Computed values

The band of the symmetric W-F stretch of F bonded to Ru and W (one mode per cell) at the reacting site after the step WF6 → WF5* + F* on Ru(0001) covered by a quarter monolayer of hcp-hollow O in a (2×2) structure (1.0 nm² surface cell) was studied in rev-vdW-DF2 (remark: such values missed their lab check in r2SCAN+rVV10; the product may have lower forms), where its harmonic frequency ω equals 506 1/cm.
Within r2SCAN on HSE06 geometries, silver substituting for gallium (Ag(Ga)) in gallium nitride (charge -1, spin 1/2, about C3v symmetry, nucleus: N with 3 Ga at 1.88 to 1.90 Å and 1 Ag at 2.20 Å, 3.53 Å from the atom with the most spin, mean of 3 alike) (remark: in a test radical the isotropic part was over 25% off the all-electron value) is found to have an a_iso(¹⁴N) of 5.11 MHz and a ¹⁴N anisotropic hyperfine constant b (A∥ = a + 2b) of 3.56 MHz.